Calculations on PbCdSSe in Cm with LDA (remark: doubtful: it includes the strain energy of another functional's geometry) yield a formation energy of -0.6 eV per atom.